First-principles data

In experiments on bulk BiOCl (matlockite, P4/nmm), the band gap is 3.3 eV (indirect, approximate). According to PBE0@PBE, a two-dimensional (2D) nanosheet of tetragonal BiOCl (2 monolayers) has a calculated band gap Eg of 4.3 eV.